First-principles data

[PET-OMAD-S (machine-learned potential)] Ca₂Rh₃As in R-3m, +1% biaxial (0001) strain at constant perpendicular cell length: energy difference ΔE with respect to the unstrained lattice = 2.945 meV per atom, average of the two in-plane principal stresses (tension taken as positive) = 2.668 GPa
[Tersoff (force field)] wurtzite BeO in P63mc, +1.8% shear strain between [0001] and [1-100]: energy difference ΔE with respect to the unstrained lattice = 1.227 meV per atom, shearing stress (τ) = 2.962 GPa
[DFT-PBEsol] SnSi2 in I41/amd, -0.75% biaxial strain in the (001) plane: energy difference ΔE with respect to the unstrained lattice = 1.060 meV per atom, average of the two in-plane principal stresses (tension taken as positive) = -0.926 GPa
[PET-MAD-S 1.6 (machine-learned potential)] Be₃Zn₃S₅Se in P3m1, +2% biaxial (0001) strain at constant perpendicular cell length: energy difference ΔE with respect to the unstrained lattice = 7.949 meV per atom, average of the two in-plane principal stresses (tension taken as positive) = 3.504 GPa
[DFT (LDA)] Cd4MgZnSe5Te in Cm, -1% biaxial strain in the (001) plane: energy difference ΔE with respect to the unstrained lattice = 1.213 meV per atom, average of the two in-plane principal stresses (tension taken as positive) = -0.713 GPa
[DFT (LDA)] MgB2GeO6 in R-3, +4.5% biaxial strain in the (11-20) plane, other dimensions held: energy difference ΔE with respect to the unstrained lattice = 37.74 meV per atom, average of the two in-plane principal stresses (tension taken as positive) = 13.99 GPa
[DFT-PBEsol] GaAlNAs in P2221, -2% biaxial strain in the (010) plane: energy difference ΔE with respect to the unstrained lattice = 6.090 meV per atom, average of the two in-plane principal stresses (tension taken as positive) = -3.045 GPa
[PET-OMat-S (machine-learned potential)] InGa₃P₄ in P3m1, under biaxial strain of -2.4% in the (10-10) plane: energy difference ΔE with respect to the unstrained lattice = 12.31 meV per atom, average of the two in-plane principal stresses (tension taken as positive) = -3.796 GPa